DFT results

With B3LYP-D4/C-PCM, we obtain for Si–O bond scission in aqueous Si(OH)$_{3}$-OSi(OSiH$_{3}$)$_{3}$, a molecular model of SiO$_{2}$, by H2O with the aid of H$_{3}$PO$_{4}$ (with 3 extra explicit water molecules and 1 M etchant, via an associative route) (remark: this method missed its lab check) an increase in Gibbs energy at 25 °C across the pair of points setting the barrier in ωB97M-V of 63.3 kJ mol⁻¹.

Calculations on scission of the hafnium–oxygen bond of Hf(OH)$_{3}$-OY(OH)$_{2}$(H$_{2}$O), a cluster model of doped or mixed HfO$_{2}$, by H$_{3}$PO$_{4}$ in water (3 additional explicit waters, etchant concentration 1 mol/L, via initial coordination of the entering group to the metal) with B3LYP-D4/C-PCM (remark: this method missed its lab check; the metal has fewer neighbors than in many solids, so may react far more easily than its film; the metal may hold too few waters; ωB97M-V's barriers on metals are below measured ones; forms with a further bridge, which can be much lower, were left out) yield an increase in Gibbs energy at 25 °C across the pair of points setting the barrier in ωB97M-V of 47.2 kJ mol⁻¹.

With B3LYP-D4/C-PCM, we obtain for Si–O bond cleavage in Si(OSiH$_{3}$)F$_{2}$-OSiH$_{3}$ (a cluster model of SiO$_{2}$) by aqueous NH$_{2}$OH attacking through its O atom (with 3 extra explicit water molecules and 1 M etchant, via an associative route) (remark: this method missed its lab check) an increase in Gibbs energy at 25 °C across the pair of points setting the barrier in ωB97M-V of 61.0 kJ mol⁻¹.

Calculations on aqueous-phase rupture of the Si–N linkage in Si(CH$_{2}$SiH$_{3}$)(OH)$_{2}$-NHSiH$_{3}$, a cluster mimicking SiCN, by OH⁻ in the presence of N(CH$_{3}$)$_{4}$⁺ (3 extra explicit H2O, [preassociated etchant] = 1 M, associative mechanism) with B3LYP-D4/C-PCM (remark: this method missed its lab check; ωB97M-V's Si-N barriers are far below those from measured etch rates) yield an increase in Gibbs energy at 25 °C across the pair of points setting the barrier in ωB97M-V of 86.9 kJ mol⁻¹.

With B3LYP-D4/C-PCM, we obtain for the aqueous cleavage of the Si-H bond of SiH2(NH2)-H (a cluster model of hydrogen-rich nitride or polysilazane) by F⁻ (with 3 extra explicit water molecules and 1 M etchant, via an associative route) (remark: this method missed its lab check) an increase in Gibbs energy at 25 °C across the pair of points setting the barrier in ωB97M-V of 81.6 kJ mol⁻¹.

With B3LYP-D4/C-PCM, we obtain for the wet-etch step in which aqueous OH⁻ breaks the Si-H bond of the silicon model cluster Si(SiH$_{3}$)$_{3}$-H (with 2 extra explicit water molecules and 1 M etchant, via an associative route) (remark: this method missed its lab check) an increase in Gibbs energy at 25 °C across the pair of points setting the barrier in ωB97M-V of 82.8 kJ mol⁻¹.

Calculations on Si–N bond scission by NH$_{4}$⁺/HF$_{2}$⁻ in water for the SiF$_{3}$-NHSiH$_{3}$ cluster model of silicon nitride (3 extra explicit H2O, [preassociated etchant] = 1 M, associative mechanism) with B3LYP-D4/C-PCM (remark: this method missed its lab check; ωB97M-V's Si-N barriers are far below those from measured etch rates) yield an increase in Gibbs energy at 25 °C across the pair of points setting the barrier in ωB97M-V of 34.3 kJ mol⁻¹.

Calculations on the aqueous cleavage of the Si-Si bond of Si(SiH3)2F-SiH3 (a cluster model of silicon) by water (helped by NH3) (3 further explicit waters, etchant at 1 mol/L, associative path) with B3LYP-D4/C-PCM (remark: this method missed its lab check) yield an increase in Gibbs energy at 25 °C across the pair of points setting the barrier in ωB97M-V of 64.4 kJ mol⁻¹.

With B3LYP-D4/C-PCM, we obtain for the aqueous oxidation of the Si-H bond of Si(OH)3-H by peracetic acid with HF (3 more explicit waters, c(etchant) = 1 mol/L, etchant preassembled, oxidation in multiple steps) (remark: this method missed its lab check) an increase in Gibbs energy at 25 °C across the pair of points setting the barrier in ωB97M-V of 78.4 kJ mol⁻¹.

With B3LYP-D4/C-PCM, we obtain for Si-Cl acid hydrolysis of Si(SiH$_{3}$)$_{3}$-Cl with H$_{3}$O⁺ (halogen-etched Si cluster model, aqueous) (no added explicit waters, c(etchant) = 1 mol dm⁻³, adduct-free direct pathway) (remark: this method missed its lab check; with so few waters the barrier may be far off) an increase in Gibbs energy at 25 °C across the pair of points setting the barrier in ωB97M-V of 171.5 kJ mol⁻¹.

Calculations on the aqueous cleavage of the Ti-N bond of TiF3-NH2 (a cluster model of the oxidised surface of a nitride of Ti) by HF (3 further explicit waters, etchant at 1 mol/L, a path on which the metal first binds the new group) with B3LYP-D4/C-PCM (remark: this method missed its lab check; the metal has fewer neighbors than in many solids, so may react far more easily than its film; the metal may hold too few waters; ωB97M-V's barriers on metals are below measured ones) yield an increase in Gibbs energy at 25 °C across the pair of points setting the barrier in ωB97M-V of 58.7 kJ mol⁻¹.

Calculations on aqueous Ge-O scission with F⁻ as the etching species (Ge(OH)$_{3}$-OGe(OH)$_{3}$ cluster for GeO$_{2}$) (1 M etchant, no further explicit water, associative path) with B3LYP-D4/C-PCM (remark: this method missed its lab check; the vibrations don't confirm a saddle; with so few waters the barrier may be far off) yield an increase in Gibbs energy at 25 °C across the pair of points setting the barrier in ωB97M-V of 50.8 kJ mol⁻¹.

With B3LYP-D4/C-PCM, we obtain for the aqueous cleavage of the Si-N bond of Si(OSi(OH)3)(OH)2-NHSiH3 (a cluster model of nitride with silica on it) by water (helped by NH3) (3 further explicit waters, etchant at 1 mol/L, associative path) (remark: this method missed its lab check; ωB97M-V's Si-N barriers are far below those from measured etch rates) an increase in Gibbs energy at 25 °C across the pair of points setting the barrier in ωB97M-V of 55.2 kJ mol⁻¹.

With B3LYP-D4/C-PCM, we obtain for attack by H$_{2}$O$_{2}$, with retention of its O–O bond, that ruptures the In–O bond of an In(OH)F(H$_{2}$O)-OIn(OH)$_{2}$(H$_{2}$O) cluster representing In$_{2}$O$_{3}$ in aqueous medium (3 additional explicit waters, etchant concentration 1 mol/L, via initial coordination of the entering group to the metal) (remark: this method missed its lab check; the metal has fewer neighbors than in many solids, so may react far more easily than its film; the metal may hold too few waters; ωB97M-V's barriers on metals are below measured ones; forms with a further bridge, which can be much lower, were left out) an increase in Gibbs energy at 25 °C across the pair of points setting the barrier in ωB97M-V of 40.7 kJ mol⁻¹.

Calculations on Ta–N bond cleavage in TaO(OH)$_{2}$-NHTaO(OH)$_{2}$ (a cluster model of an oxidized tantalum nitride surface) by H$_{3}$PO$_{4}$ in aqueous solution (3 additional explicit waters, etchant concentration 1 mol/L, via initial coordination of the entering group to the metal) with B3LYP-D4/C-PCM (remark: this method missed its lab check; another path, with a much lower barrier, may be taken instead; rough, as its top isn't a saddle; the metal has fewer neighbors than in many solids, so may react far more easily than its film; the metal may hold too few waters; ωB97M-V's barriers on metals are below measured ones; forms with a further bridge, which can be much lower, were left out) yield an increase in Gibbs energy at 25 °C across the pair of points setting the barrier in ωB97M-V of 35.1 kJ mol⁻¹.

With B3LYP-D4/C-PCM, we obtain for B–O bond cleavage in B(OH)$_{2}$-OSi(OH)$_{3}$ (a borosilicate glass cluster model) by HF in aqueous solution (1 M etchant, no further explicit water, associative path) (remark: this method missed its lab check) an increase in Gibbs energy at 25 °C across the pair of points setting the barrier in ωB97M-V of 109.2 kJ mol⁻¹.

Calculations on the aqueous cleavage of the Si-C bond of SiF3-CH2F (a cluster model of a low-k film, as made or after a plasma) by water (3 further explicit waters, in pure water, associative path) with B3LYP-D4/C-PCM (remark: this method missed its lab check) yield an increase in Gibbs energy at 25 °C across the pair of points setting the barrier in ωB97M-V of 136.8 kJ mol⁻¹.

Calculations on F⁻-induced Si-O bond rupture with NH$_{4}$⁺ present in the Si(OH)F$_{2}$-OSi(OH)$_{3}$ cluster model of SiO$_{2}$ in aqueous media (3 extra explicit H2O, [preassociated etchant] = 1 M, associative mechanism) with B3LYP-D4/C-PCM (remark: this method missed its lab check) yield an increase in Gibbs energy at 25 °C across the pair of points setting the barrier in ωB97M-V of 70.4 kJ mol⁻¹.

With B3LYP-D4/C-PCM, we obtain for the oxidation of the Si-Si bond in the SiGe cluster model SiF$_{3}$-Si(SiH$_{3}$)$_{2}$GeH$_{3}$ by aqueous H$_{2}$O$_{2}$ (microsolvated by 3 additional H2O, c(etchant) = 1 mol/L, oxidation in multiple steps) (remark: this method missed its lab check) an increase in Gibbs energy at 25 °C across the pair of points setting the barrier in ωB97M-V of 47.5 kJ mol⁻¹.

With B3LYP-D4/C-PCM, we obtain for scission of the hafnium–oxygen bond of Hf(OH)$_{3}$-OY(OH)$_{2}$(H$_{2}$O), a cluster model of doped or mixed HfO$_{2}$, by HCl in water (explicit solvation by 3 extra waters, 1 molar etchant in preassociated form, bond from metal to entering group formed first) (remark: this method missed its lab check; the metal has fewer neighbors than in many solids, so may react far more easily than its film; the metal may hold too few waters; ωB97M-V's barriers on metals are below measured ones; forms with a further bridge, which can be much lower, were left out) an increase in Gibbs energy at 25 °C across the pair of points setting the barrier in ωB97M-V of 48.7 kJ mol⁻¹.

With B3LYP-D4/C-PCM, we obtain for the Si-O bond-breaking step in wet etching of SiO$_{2}$ (modeled by the Si(OH)$_{2}$F-OSi(OH)$_{3}$ cluster) by liquid water (1 M etchant, no further explicit water, associative path) (remark: this method missed its lab check) an increase in Gibbs energy at 25 °C across the pair of points setting the barrier in ωB97M-V of 125.8 kJ mol⁻¹.

With B3LYP-D4/C-PCM, we obtain for the breaking of the Si-N bond by OH⁻(aq) in SiN_x modeled as the cluster SiF$_{3}$-NHSiH$_{3}$ (1 M etchant, no further explicit water, associative path) (remark: this method missed its lab check; with so few waters the barrier may be far off; ωB97M-V's Si-N barriers are far below those from measured etch rates) an increase in Gibbs energy at 25 °C across the pair of points setting the barrier in ωB97M-V of 117.8 kJ mol⁻¹.